Calculated properties

Compound, Symmetry, Case, Functional, Remark, Result
tetragonal Al₃Os₂, "I4/mmm, No. 139", "free-standing 1.32 nm thick (110) film, at 300 K, for charge transport in the [11̄1̄] direction in a slab of 6 atomic planes", r2SCAN, not checked against measurements, "conductance per unit width in the ballistic limit 7.38 G₀/nm; ballistic conductance per unit cross-sectional area 0.434 ×10¹⁵ S/m²; area-normalized ballistic conductance relative to bulk 1.45; conductivity ratio σ/σ_bulk assuming equal, constant relaxation times 1.03"
cubic Al₂Au, "Fm3̄m, No. 225", "free-standing 1.73 nm thick (111) film, 15 atomic planes, Al termination top and bottom, bulk-truncated d_12(Al–Au) = 0.87 Å, 300 K, I ∥ [101̄]", PBEsol + non-self-consistent spin-orbit coupling on rescaled r²SCAN geometries, not checked against measurements, "conductance per unit width in the ballistic limit 11.6 G₀/nm; ballistic conductance per unit cross-sectional area 0.519 ×10¹⁵ S/m²; area-normalized ballistic conductance relative to bulk 0.780; conductivity ratio σ/σ_bulk assuming equal, constant relaxation times 0.622"
cubic NTa, "Fm3̄m, No. 225", "free-standing 2.2 nm thick (100) film, at 300 K, for charge transport in the [011] direction in a slab of 10 atomic planes", r2SCAN, not checked against measurements, Sharvin conductance per unit width with E_F shifted by -0.2 eV 32.2 G₀/nm; Sharvin conductance per unit width with E_F shifted by -0.1 eV 32.1 G₀/nm; Sharvin conductance per unit width with E_F shifted by +0.1 eV 30.8 G₀/nm; Sharvin conductance per unit width with E_F shifted by +0.2 eV 30.3 G₀/nm
tetragonal AsNb, "I4₁md, No. 109", "free-standing 1.73 nm thick (100) film, at 300 K, for charge transport in the [010] direction in a slab of 10 atomic planes", r2SCAN, "not checked against measurements; magnetic here, unlike the bulk, perhaps spuriously; functionals differ widely on its moments", "conductance per unit width in the ballistic limit 3.15 G₀/nm; ballistic conductance per unit cross-sectional area 0.141 ×10¹⁵ S/m²; area-normalized ballistic conductance relative to bulk 2.79; conductivity ratio σ/σ_bulk assuming equal, constant relaxation times 1.15; relative contribution of the majority spin channel to the total ballistic conductance 47 %"
tetragonal Si₂W, "I4/mmm, No. 139", "free-standing 1.14 nm thick (110) film, 5 atomic planes, ordered array of 5.6 H adatoms per nm² on the upper surface, at 300 K, current flow in the [11̄1̄] direction", r2SCAN, not checked against measurements, Sharvin conductance per unit width with E_F shifted by -0.2 eV 8.52 G₀/nm; Sharvin conductance per unit width with E_F shifted by -0.1 eV 7.25 G₀/nm; Sharvin conductance per unit width with E_F shifted by +0.1 eV 5.68 G₀/nm; Sharvin conductance per unit width with E_F shifted by +0.2 eV 5.32 G₀/nm
orthorhombic Ni₂Si, "Pnma, No. 62", "free-standing 0.92 nm thick (010) film, at 300 K, for charge transport in the [001] direction in a slab of 5 atomic planes", r2SCAN, not checked against measurements, "conductance per unit width in the ballistic limit 6.85 G₀/nm; ballistic conductance per unit cross-sectional area 0.574 ×10¹⁵ S/m²; area-normalized ballistic conductance relative to bulk 0.950; conductivity ratio σ/σ_bulk assuming equal, constant relaxation times 0.654"
cubic Cu, "Fm3̄m, No. 225", "free-standing 1.14 nm thick (110) film, 9 atomic planes, ordered array of 5.5 Cl adatoms per nm² on the upper surface, at 300 K, current flow in the [11̄0] direction", PBEsol on rescaled r²SCAN geometries, not checked against measurements, Sharvin conductance per unit width with E_F shifted by -0.2 eV 11.5 G₀/nm; Sharvin conductance per unit width with E_F shifted by -0.1 eV 12.6 G₀/nm; Sharvin conductance per unit width with E_F shifted by +0.1 eV 12.7 G₀/nm; Sharvin conductance per unit width with E_F shifted by +0.2 eV 11.6 G₀/nm
orthorhombic Si₂Ti, "Fddd, No. 70", "free-standing 1.24 nm thick (010) film, shortest axis: a, longest axis: c, atomic layers: 18, termination: Si on both faces (cut 0.72 Å above the next Ti layer), top-face adsorbate: ordered H, coverage: 4.9 atoms/nm², temperature: 300 K, transport direction: [101̄]", r2SCAN, not checked against measurements, Sharvin conductance per unit width with E_F shifted by -0.2 eV 6.62 G₀/nm; Sharvin conductance per unit width with E_F shifted by -0.1 eV 5.88 G₀/nm; Sharvin conductance per unit width with E_F shifted by +0.1 eV 6.08 G₀/nm; Sharvin conductance per unit width with E_F shifted by +0.2 eV 5.89 G₀/nm
trigonal Al₃Cu₂, "P3̄m1, No. 164", "free-standing 1.14 nm thick (10-10) film, 10 atomic layers thick, Al-terminated top and bottom, current in the [0001] direction at 300 K", PBEsol on rescaled r²SCAN geometries, not checked against measurements, "conductance per unit width in the ballistic limit 5.06 G₀/nm; ballistic conductance per unit cross-sectional area 0.345 ×10¹⁵ S/m²; area-normalized ballistic conductance relative to bulk 0.603; conductivity ratio σ/σ_bulk assuming equal, constant relaxation times 0.339"
cubic Al₃Sc, "Pm3̄m, No. 221", "free-standing 1.3 nm thick (110) film, 9 atomic layers thick, Al-terminated top and bottom, top side covered with 4.2 ordered N adatoms per nm², current in the [001] direction at 300 K", PBEsol on rescaled r²SCAN geometries, not checked against measurements, "conductance per unit width in the ballistic limit 7.93 G₀/nm; ballistic conductance per unit cross-sectional area 0.474 ×10¹⁵ S/m²; area-normalized ballistic conductance relative to bulk 0.811; conductivity ratio σ/σ_bulk assuming equal, constant relaxation times 0.504; ballistic conductance normalised by that of the bare film for the same transport direction 0.758"
cubic AlNb₃, "Pm3̄n, No. 223", "free-standing 0.98 nm thick (100) film, 7-layer slab, Al/Nb-terminated on both sides, transport along the lower-conductivity in-plane <100> direction at 300 K", PBEsol on rescaled r²SCAN geometries, not checked against measurements; functionals differ widely on its moments, "conductance per unit width in the ballistic limit 6.34 G₀/nm; ballistic conductance per unit cross-sectional area 0.508 ×10¹⁵ S/m²; area-normalized ballistic conductance relative to bulk 0.525; conductivity ratio σ/σ_bulk assuming equal, constant relaxation times 0.353"
tetragonal MoSi₂, "I4/mmm, No. 139", "free-standing 2.94 nm thick (110) film, 13 atomic planes, ordered array of 5.6 H adatoms per nm² on the upper surface, at 300 K, current flow in the [11̄1̄] direction", PBEsol on rescaled r²SCAN geometries, not checked against measurements, Sharvin conductance per unit width with E_F shifted by -0.2 eV 8.98 G₀/nm; Sharvin conductance per unit width with E_F shifted by -0.1 eV 8.07 G₀/nm; Sharvin conductance per unit width with E_F shifted by +0.1 eV 8.64 G₀/nm; Sharvin conductance per unit width with E_F shifted by +0.2 eV 8.43 G₀/nm
cubic AlOs, "Pm3̄m, No. 221", "free-standing 0.42 nm thick (110) film, at 300 K, for charge transport in the [11̄0] direction in a slab of 2 atomic planes", PBEsol + non-self-consistent spin-orbit coupling on rescaled r²SCAN geometries, not checked against measurements, Sharvin conductance per unit width with E_F shifted by -0.2 eV 6.11 G₀/nm; Sharvin conductance per unit width with E_F shifted by -0.1 eV 5.58 G₀/nm; Sharvin conductance per unit width with E_F shifted by +0.1 eV 4.82 G₀/nm; Sharvin conductance per unit width with E_F shifted by +0.2 eV 4.59 G₀/nm
cubic OsSi, "Pm3̄m, No. 221", "free-standing 2.91 nm thick (110) film, at 300 K, for charge transport in the [11̄0] direction in a slab of 14 atomic planes", r2SCAN, not checked against measurements, Sharvin conductance per unit width with E_F shifted by -0.2 eV 17.3 G₀/nm; Sharvin conductance per unit width with E_F shifted by -0.1 eV 15.9 G₀/nm; Sharvin conductance per unit width with E_F shifted by +0.1 eV 13.7 G₀/nm; Sharvin conductance per unit width with E_F shifted by +0.2 eV 13.1 G₀/nm
cubic W, "Im3̄m, No. 229", "free-standing 1.12 nm thick (110) film, 5 atomic planes, ordered array of 7 Cl adatoms per nm² on the upper surface, at 300 K, current flow in the [001] direction", r2SCAN, not checked against measurements; the adsorbed atoms are so close that they probably repel and overlap, "conductance per unit width in the ballistic limit 11.7 G₀/nm; ballistic conductance per unit cross-sectional area 0.805 ×10¹⁵ S/m²; area-normalized ballistic conductance relative to bulk 0.920; conductivity ratio σ/σ_bulk assuming equal, constant relaxation times 0.619; ballistic conductance normalised by that of the bare film for the same transport direction 0.660"
ZrN, Fm-3m, "free-standing 3.04 nm thick (111) film, 23 atomic layers, both faces Zr-terminated, 300 K, current along [10-1]", PBEsol on rescaled r²SCAN geometries, not checked against measurements; functionals differ widely on its moments; another spin state competes, Sharvin conductance per unit width with E_F shifted by -0.2 eV 25.6 G₀/nm; Sharvin conductance per unit width with E_F shifted by -0.1 eV 26.2 G₀/nm; Sharvin conductance per unit width with E_F shifted by +0.1 eV 27.0 G₀/nm; Sharvin conductance per unit width with E_F shifted by +0.2 eV 29.3 G₀/nm
cubic AlIr, "Pm3̄m, No. 221", "free-standing 5.08 nm thick (110) film, at 300 K, for charge transport in the [11̄0] direction in a slab of 24 atomic planes", r2SCAN, not checked against measurements, "conductance per unit width in the ballistic limit 16.6 G₀/nm; ballistic conductance per unit cross-sectional area 0.253 ×10¹⁵ S/m²; area-normalized ballistic conductance relative to bulk 0.825; conductivity ratio σ/σ_bulk assuming equal, constant relaxation times 0.644"
hexagonal Ti, "P6₃/mmc, No. 194", "free-standing 1.16 nm thick (0001) film, at 300 K, for charge transport in the [11̄00] direction in a slab of 5 atomic planes", RPBE on rescaled r²SCAN geometries, not checked against measurements; functionals differ widely on its moments, Sharvin conductance per unit width with E_F shifted by -0.2 eV 9.78 G₀/nm; Sharvin conductance per unit width with E_F shifted by -0.1 eV 8.49 G₀/nm; Sharvin conductance per unit width with E_F shifted by +0.1 eV 10.5 G₀/nm; Sharvin conductance per unit width with E_F shifted by +0.2 eV 14.0 G₀/nm
WC, P-6m2, "free-standing 1.28 nm thick (0001) film, 9 atomic layers, both faces W-terminated, with 6.8 H atoms/nm² adsorbed in an ordered layer on the top face, 300 K, current along [11-20]", PBEsol on rescaled r²SCAN geometries, not checked against measurements, Sharvin conductance per unit width with E_F shifted by -0.2 eV 6.89 G₀/nm; Sharvin conductance per unit width with E_F shifted by -0.1 eV 6.95 G₀/nm; Sharvin conductance per unit width with E_F shifted by +0.1 eV 7.25 G₀/nm; Sharvin conductance per unit width with E_F shifted by +0.2 eV 7.60 G₀/nm
Al3Ir, P63/mmc, "free-standing 0.21 nm thick (11-20) film, 1 atomic layer, 300 K, current along [0001]", PBEsol + non-self-consistent spin-orbit coupling on rescaled r²SCAN geometries, not checked against measurements; partly reconstructed from the ideal cut, "conductance per unit width in the ballistic limit 2.14 G₀/nm; ballistic conductance per unit cross-sectional area 0.778 ×10¹⁵ S/m²; area-normalized ballistic conductance relative to bulk 2.06; conductivity ratio σ/σ_bulk assuming equal, constant relaxation times 1.67"
cubic Ni, "Fm3̄m, No. 225", "free-standing 0.52 nm thick (100) film, at 300 K, for charge transport in the [011] direction in a slab of 3 atomic planes", PBEsol, not checked against measurements, Sharvin conductance per unit width with E_F shifted by -0.2 eV 11.1 G₀/nm; Sharvin conductance per unit width with E_F shifted by -0.1 eV 11.4 G₀/nm; Sharvin conductance per unit width with E_F shifted by +0.1 eV 11.6 G₀/nm; Sharvin conductance per unit width with E_F shifted by +0.2 eV 9.97 G₀/nm
tetragonal Al₂Cu, "I4/mcm, No. 140", "free-standing 1.12 nm thick (101) film, 18 atomic layers, Al termination top and bottom, bulk-truncated d_12(Al–Cu) = 0.34 Å, ordered H adatoms (4.3 nm⁻²) on the top face only, 300 K, I ∥ [11̄1̄]", PBEsol on rescaled r²SCAN geometries, not checked against measurements, "conductance per unit width in the ballistic limit 7.28 G₀/nm; ballistic conductance per unit cross-sectional area 0.501 ×10¹⁵ S/m²; area-normalized ballistic conductance relative to bulk 0.510; conductivity ratio σ/σ_bulk assuming equal, constant relaxation times 0.309"
cubic CoSi, "P2₁3, No. 198", "free-standing 1.75 nm thick (100) film, 32 atomic layers, Co/Si termination on both surfaces, each cut 0.87 Å above the next Co/Si layer, ordered F adlayer on the top surface at 5.2 atoms/nm², T = 300 K, transport along the lower-conductance in-plane <100> direction", PBEsol on rescaled r²SCAN geometries, not checked against measurements; functionals differ widely on its moments, "conductance per unit width in the ballistic limit 4.14 G₀/nm; ballistic conductance per unit cross-sectional area 0.183 ×10¹⁵ S/m²; area-normalized ballistic conductance relative to bulk 2.42; conductivity ratio σ/σ_bulk assuming equal, constant relaxation times 1.73; ballistic conductance normalised by that of the bare film for the same transport direction 0.927"
Cu3Al, Pmmn, "free-standing 0.89 nm thick (001) film, with the a axis shorter than b, 8 atomic layers, both faces Al/Cu-terminated and cut 0.77 Å above the next Cu layer, 300 K, current along [100]", PBEsol on rescaled r²SCAN geometries, not checked against measurements, "conductance per unit width in the ballistic limit 9.24 G₀/nm; ballistic conductance per unit cross-sectional area 0.802 ×10¹⁵ S/m²; area-normalized ballistic conductance relative to bulk 0.760; conductivity ratio σ/σ_bulk assuming equal, constant relaxation times 0.724"